Computed values

[a collision-limit estimate on PBE0-D3(BJ)] the gas-phase reaction In(OH) → In + OH (remark: not checked against measurements; spin-orbit coupling is treated only roughly): log10 of an upper bound on the high-pressure rate constant in s⁻¹ at 200 °C = -26.5, log10 of an upper bound on the high-pressure rate constant in s⁻¹ at 300 °C = -19.3, log10 of an upper bound on the high-pressure rate constant in s⁻¹ at 400 °C = -14.1
[ωB97M-V//ωB97X-D3(BJ)] gaseous MoO2(OMe)⁻, anion of: methoxodioxomolybdenum: spin multiplicity of the ground state = 1
[transition-state theory on HSE06-D3(BJ)//r2SCAN+rVV10] amorphous WO3 surface bearing 4.1 OH groups per square nanometer, a model of the native oxide on W metal, reaction [C2H3O2]* + Hf(NMe2)4 → NMe2* + [C2H3O2]Hf(NMe2)3 (Hf(NMe2)4 = tetrakis(dimethylamido)hafnium) at a full inhibitor layer of acetic acid (bound by AcOH + OH* → C2H3O2* + H2O; 3.4 per nm²), less one molecule per cell,, surface cell area 1.46 nm², p = 10 Pa (remark: not checked against measurements; from a constrained structure, not a true saddle; its electronic state is in doubt; may be too low, as electrons probably enter the slab's coarsely sampled conduction band; one patch of a glass that a learned potential made; with estimated vibrations): base-10 logarithm of the per-site net rate in s⁻¹ at 150 °C, assuming no competing reactions = -13.9, base-10 logarithm of the per-site net rate in s⁻¹ at 250 °C, assuming no competing reactions = -12.3, base-10 logarithm of the per-site net rate in s⁻¹ at 350 °C, assuming no competing reactions = -11.2
[HSE06-D3(BJ)//r2SCAN+rVV10] otherwise H-covered Si(001)-2×1 with rebonded SB steps, reaction PH2C(CH3)3(g) → PHC(CH3)3* + H* (dissociative adsorption) at two neighbouring rebonded atoms at a step's foot (bare Si and bare Si), 4.73 nm² cell (remark: r2SCAN+rVV10 missed its lab check on barriers): surface reaction barrier from the adsorbed reactant, E_act = 0.23 eV, TS energy vs. separated reactants = -1.63 eV, activation energy of the reverse reaction = 1.34 eV
[binary-encounter-Bethe (BEB) theory on Hartree-Fock orbitals with an ωB97M-V threshold] gaseous GeHF2, name: difluorogermyl radical (remark: not checked against measurements): σ_ion (total, electron impact, 12 eV) = 0.133 Å², σ_ion (total, electron impact, 15 eV) = 0.349 Å², σ_ion (total, electron impact, 20 eV) = 1.03 Å², σ_ion (total, electron impact, 30 eV) = 2.65 Å², σ_ion (total, electron impact, 50 eV) = 4.21 Å², σ_ion (total, electron impact, 70 eV) = 4.79 Å²
[r2SCAN+rVV10] tricarbonyl(2,3-dimethylbutadiene)ruthenium adsorbed on Ru(0001), with a quarter layer of O in hcp hollows (2×2), molecular adsorption, coverage 0.99 nm⁻² (remark: at best metastable, as a reacted form is lower in r2SCAN+rVV10): surface deformation energy = 0.93 eV, E_def(adsorbate) = 2.56 eV, adsorbate-surface interaction energy E_int at the adsorbed geometry = -7.22 eV, E_ads,nl (nonlocal dispersion part of the adsorption energy) = -1.23 eV
[rev-vdW-DF2//r2SCAN+rVV10] N2H4 adsorbed at the bare (-111) face of monoclinic HfO2, molecular adsorption, coverage 0.76 nm⁻²: ΔE_ads (negative means binding) = -1.88 eV
[r2SCAN meta-GGA] cubic Ir (Fm-3m), B interstitial at the (111) intrinsic stacking fault (remark: not checked against measurements): segregation energy for the most stable site in the planar fault, with negative values meaning binding = 0.248 eV, E_seg at the most stable site near the fault, negative for binding = 0.029 eV
[HISS] singly coordinated O bonded to one Hf near the a-HfO2/monolayer WS2 interface, 1.4 Å into the amorphous HfO2 from interface 1, total charge 0, reaction: O-H + H′2 → O-H′ + HH′ (remark: one path at one site in one model; not checked against measurements): initial-state energy relative to the isolated neutral passivated site and gas-phase H2 = 0.13 eV, E(TS) w.r.t. isolated passivated site (q = 0) + gas-phase H2 = 1.95 eV, final-state energy relative to the isolated neutral passivated site and gas-phase H2 = 0.20 eV
[RPBE] F-doped Σ3 (112)[1-10] symmetric tilt grain boundary of fcc Rh, area per solute atom of 0.71 nm² (remark: only its sign in r2SCAN was checked against measurements): Rice-Wang change in work of separation per solute atom, solute at its most stable site on either fracture surface (negative if embrittling) = -3.23 eV
[B2GP-PLYP-D3(BJ)//ωB97X-D3(BJ)] gas-phase dissociative electron attachment e⁻ + Rh(OMe) → Rh + OCH3⁻ (remark: not checked against measurements; a ground state's spin is unsure; an atom's spin-orbit lowering may be too small): thermochemical threshold at 0 K = 0.98 eV
[dielectric-dependent r2SCAN hybrid on r2SCAN geometries] SiC (F-43m), Si on C's site at the Si core of the Lomer edge dislocation, Burgers vector 1/2⟨110⟩, line along ⟨110⟩, glide plane (001), core structure: 5/7 ring, one defect per 12.3 Å of line (remark: the same calculation in r2SCAN missed its lab check in Si; the crystal between the cell's cores is strongly sheared): defect–dislocation binding energy for q = 0, positive for attraction = 4.46 eV